First-principles data

| Crystal | Symmetry | System | Functional | Remark | Electron affinity [eV] |
|---|---|---|---|---|---|
| yttrium titanium oxysulfide(1 0 1) surface | I4/mmm, tetragonal | 3.7 Å film | r²SCAN+rVV10 | - | 4.23 |
| CuRb2Cl2Br2(1 1 0) surface | Cmce, orthorhombic | 9.8 Å film | LAK | - | 5.29 |
| Cs2BaCd2Se4 | C2/m | (010) surface, 6.7 Å film | HLE16 | - | 2.83 |
| SnPdSe4 | P2/m, monoclinic | 2D sheet, 1 layer | HSE06+D3(BJ) | - | 5.02 |
| thallium manganese trichloride(0 0 1) surface | Pnma, orthorhombic | 7.2 Å film | r2SCAN meta-GGA | - | 2.95 |
| alpha-yttrium sulfofluoride(1 0 0) surface | - | 3.7 Å film | r²SCAN+D3(BJ)+SOC | - | 3.12 |
| HgZnSSe | P2221 | (110) surface, 16.3 Å film | HLE17 | - | 5.53 |
| Ag2BaSiS2Te2(1 0 0) surface | C2, monoclinic | 7.1 Å film | r2SCAN meta-GGA | - | 3.38 |
| Ga5NAs4(1 0 0) surface | Imm2, orthorhombic | 5.8 Å film | HSE06 hybrid DFT | - | 4.37 |
| WZn2O4(0 0 1) surface | C2/c, monoclinic | 6.5 Å film | SOGGA | doubtful: the cells may differ in a second way, such as a distortion that only some of them made, so their differences needn't come from the stated change | 3.48 |
| KCdAs | P4/nmm | (100) surface, 11.3 Å film | HSE06 hybrid DFT | - | 2.88 |
| tricalcium dinitride(1 0 0) surface | C2/m, monoclinic | 4.9 Å film | HSE12s | - | 2.13 |
| Sr2AlGeP | P21/m | (010) surface, 16.9 Å film | DFT-LDA | - | 2.87 |
| gallium monoselenide | - | point defect Te(Se) (site 1 of 3) in a sheet, 1 in 18 | mTASK | doubtful | 2.57 |
| HgMg2S3(0 1 0) surface | Fdd2, orthorhombic | 12.1 Å film | HSE12 | - | 3.69 |
| SbTeBr | P3m1, trigonal | 2D sheet, 2 layers | HSE12 | doubtful | 5.74 |